Calculated properties

CdMn4S5 [R-3m] ((0001)-plane biaxial strain: +1.5%) was studied in PBEsol (remark: doubtful), where its strain energy E_s equals 2.592 meV/atom.
Within rev-vdW-DF2, Ga2InB3Sb6 [P3m1] is found to have a N(E) within ~0.4 eV of E_F of 0.426 states/eV per atom.
Ga2TeS [R-3m] was studied in PBEsol, where its electronic density of states at the Fermi level N(E_F) equals 0.420 states/eV per atom and its ⟨v_F⟩ equals 9.748 10⁵ m/s.
CuPbO2 [P4mm] was studied in rev-vdW-DF2, where its ρ_calc equals 8.440 g/cc, its average nearest-neighbour interatomic distance equals 2.077 angstrom, its unit cell dimension a equals 3.906 angstrom, its lattice constant c equals 3.904 angstrom and its mean Cu-site bond distance (CN = 4) equals 1.966 angstrom.